* C on Si's site with added H near the interface of pseudomorphic Si0.75Ge0.25 on Si(001), located in Si0.75Ge0.25, interface 1 at a distance of 3.4 Å: r2SCAN meta-GGA (remark: one site in one model; not checked against measurements) binding energy (positive if bound) relative to interstitial H 8.3 Å into the Si0.75Ge0.25 (Fermi level at the VBM of Si0.75Ge0.25) 0.76 eV, binding energy (positive if bound) relative to interstitial H 8.3 Å into the Si0.75Ge0.25 (Fermi level at mid-gap of Si0.75Ge0.25) 0.98 eV, binding energy (positive if bound) relative to interstitial H 8.3 Å into the Si0.75Ge0.25 (Fermi level at the CBM of Si0.75Ge0.25) 0.74 eV
* C on Si's site with added H near the interface of SiO2 on Si0.75Ge0.25(001) strained to Si, 3.5 Å into the Si0.75Ge0.25 from interface 1: HSE06 hybrid DFT (remark: one site in one model; not checked against measurements) binding energy (positive if bound) relative to interstitial H 8.3 Å into the Si0.75Ge0.25 (Fermi level at the VBM of Si0.75Ge0.25) 0.85 eV, binding energy (positive if bound) relative to interstitial H 8.3 Å into the Si0.75Ge0.25 (Fermi level at mid-gap of Si0.75Ge0.25) 1.30 eV, binding energy (positive if bound) relative to interstitial H 8.3 Å into the Si0.75Ge0.25 (Fermi level at the CBM of Si0.75Ge0.25) 1.13 eV